Task: estimate the r2SCAN+rVV10 result for HfCl4 adsorbed on a full inhibitor layer of pyridine (bound by pyridine → C5H4N* + ½ H2; 5.2 per nm²), less one molecule per cell, on bare cubic-phase TaN(100) with a distortion (1.54 nm² cell) (remark: not checked against measurements; the ideal slab's distortion is peculiar to this cell).
Answer: molecular adsorption energy (negative if bound) -2.20 eV

Task: estimate the rev-vdW-DF2//r2SCAN+rVV10 result for the reaction C4H7O2* → C4H7O* + O* at a full inhibitor layer of butanoic acid (bound by nPrCOOH → C4H7O2* + ½ H2; 6.1 per nm²) on bare Cu(111) (1.48 nm² cell) (remark: r2SCAN+rVV10 missed its lab check on layers' densities and losses).
Answer: activation barrier 2.19 eV

Q: What does transition-state theory on r2SCAN+rVV10 give for the reaction O-[C3H9Si]* + Ru(EtCp)(NC4H4) → O-Ru(NC4H4)* + [C3H9Si]EtCp (Ru(EtCp)(NC4H4) = (ethylcyclopentadienyl)(pyrrolyl)ruthenium) at a full inhibitor layer of (dimethylamino)trimethylsilane (bound by SiMe3(NMe2) + H* → SiC3H9* + C2H7N; 2.8 per nm²) on a-SiO$_2$ (4.1 OH/nm²) (1.45 nm² cell, gas at 10 Pa) (remark: not checked against measurements; from a constrained structure, not a true saddle; one patch of a glass that a learned potential made; the final products' energy is unknown; the slab has a lower form; with estimated vibrations)?
A: The log10 of the net rate per site in s⁻¹, ignoring competing reactions (150 °C) is -49.2, the log10 of the net rate per site in s⁻¹, ignoring competing reactions (250 °C) is -40.2 and the log10 of the net rate per site in s⁻¹, ignoring competing reactions (350 °C) is -34.1.

Q: What does transition-state theory on r2SCAN+rVV10 give for Mo(CO)6 adsorbed on Si0.5Ge0.5(100), with OH on each dimer's Si and H on its Ge, on alternate sides of the row (1.22 nm² cell, gas at 10 Pa) (remark: not checked against measurements; one random arrangement of the alloy)?
A: The log10 of the equilibrium fractional coverage by the intact molecule, ignoring reactions (250 °C) is -7.9.

Q: What does transition-state theory on r2SCAN+rVV10 give for the reaction C4H11O3Si* + H2 → Si(nBu)(OH)3 + H* at a full inhibitor layer of butyltrihydroxysilane (bound by Si(nBu)(OH)3 → SiC4H11O3* + ½ H2; 5.4 per nm²) on clean (110) facet of W (1.48 nm² cell, gas at 10 Pa) (remark: this method missed its lab check on layers' densities and losses; a higher saddle may lie on the way; may be too slow, as its settled product isn't used)?
A: The log10 of the net rate per site in s⁻¹, ignoring competing reactions (150 °C) is -19.2, the log10 of the net rate per site in s⁻¹, ignoring competing reactions (250 °C) is -13.1, the log10 of the net rate per site in s⁻¹, ignoring competing reactions (350 °C) is -9.2 and the log10 of the net rate per site in s⁻¹, ignoring competing reactions (450 °C) is -7.2.

Q: What does r2SCAN+rVV10 give for the reaction HfCp(NMe2)3 → Hf(C5H5)(NMe2)2* + NMe2* (HfCp(NMe2)3 = (cyclopentadienyl)tris(dimethylamido)hafnium) at a full inhibitor layer of (dimethylamino)dimethyl(octyl)silane (bound by SiMe2(nOct)(NMe2) → SiC12H28N* + ½ H2; 1.9 per nm²), less one molecule per cell, on bare Ru(0001) (1.57 nm² cell) (remark: the inhibitors move aside, over an unknown barrier; the reference layer relaxed to a lower form)?
A: The reacting Hf-N distance at the transition state is 3.03 Å and the reacting N-Ru distance at the transition state is 2.12 Å.

Task: estimate the transition-state theory on ωB97M-V//r2SCAN+rVV10 result for (cyclopentadienyl)tris(dimethylamido)hafnium adsorbed on hydroxylated hexagonal La2O3(0001), with 10.0 OH per nm² (1.20 nm² cell) (remark: not checked against measurements; includes a rearrangement of the surface; the slab has a lower form; the surface has many forms, and lower ones may exist).
Answer: Arrhenius activation energy of molecular desorption (250 °C) 1.33 eV, log10 of the rate constant of molecular desorption in s⁻¹ (150 °C) 7.1, log10 of the rate constant of molecular desorption in s⁻¹ (250 °C) 10.1 and log10 of the rate constant of molecular desorption in s⁻¹ (350 °C) 12.2

Q: What does HSE06-D3(BJ)//r2SCAN+rVV10 give for the reaction O-H* + MoO2(acac)2 → O-MoO2(acac)* + Hacac (MoO2(acac)2 = bis(acetylacetonato)dioxomolybdenum) on hydroxylated (-111) surface of monoclinic ZrO$_2$, with 4.5 bridging OH groups per nm² (1.33 nm² cell) (remark: not checked against measurements)?
A: The reaction energy (from the separated reactants to the adsorbed products) is -3.07 eV, the reaction energy (from the separated reactants to the separated products) is -2.20 eV and the desorption energy of the gaseous product is 0.87 eV.

Q: What does rev-vdW-DF2//r2SCAN+rVV10 give for the reaction WOCl4 → WOCl3* + Cl* at a full inhibitor layer of aniline (bound by aniline + OH* → C6H6N* + H2O; 4.5 per nm²), less one molecule per cell, on amorphous Al2O3 with 7.2 OH per nm² (1.11 nm² cell) (remark: not checked against measurements; one patch of a glass that a learned potential made; the slab has a lower form)?
A: The reaction energy (from the separated reactants to the adsorbed products) is 1.24 eV.

Q: What does transition-state theory on HSE06-D3(BJ)//r2SCAN+rVV10 give for the reaction O-[C3H9Si]* + MoO2Cl2 → O-MoOCl2(O[C3H9Si])* at a full inhibitor layer of (dimethylamino)trimethylsilane (bound by SiMe3(NMe2) + H* → SiC3H9* + C2H7N; 2.3 per nm²), less one molecule per cell, on hydroxylated rutile SnO2(110), with 4.7 terminal OH and 4.7 bridging OH per nm² (1.29 nm² cell, gas at 10 Pa) (remark: not checked against measurements; a structure isn't fully relaxed; from a constrained structure, not a true saddle; sensitive to the slab's thickness; with estimated vibrations)?
A: The log10 of the rate constant of the reaction from the adsorbed state in s⁻¹ (400 °C) is -3.2.

Task: estimate the rev-vdW-DF2//r2SCAN+rVV10 result for HfCl4 adsorbed on a full inhibitor layer of (dimethylamino)trimethylsilane (bound by SiMe3(NMe2) + H* → SiC3H9* + C2H7N; 2.8 per nm²) on wurtzite-phase ZnO(0001) hydroxylated to a coverage of 5.6 bridge-bonded OH per nm² (1.44 nm² cell) (remark: not checked against measurements; it binds more strongly between the inhibitors; the polar slab has an unscreened field).
Answer: molecular adsorption energy (negative if bound) -0.29 eV

Q: What does r2SCAN+rVV10 give for an inhibitor layer of ethanol (bound by EtOH + OH* → C2H5O* + H2O) on w-CoO(0001) with a bridging OH density of 5.7 × 10¹⁴ cm⁻² (Co native oxide model) (1.40 nm² cell, 0.7 molecules per nm²)?
A: The highest occupied level of the slab (relative to vacuum) is -4.08 eV and the lowest unoccupied level of the slab (relative to vacuum) is -3.14 eV.